Calculated properties

Fe<sub>4</sub>IrCoSi<sub>2</sub> (iron iridium cobalt silicide) in #115 by HSE06 → net magnetization 1.50 μ_B/atom
Mo<sub>3</sub>Co<sub>3</sub>Pt<sub>2</sub> intermetallic in #25 by AM05 → net magnetization 0.56 μ_B/atom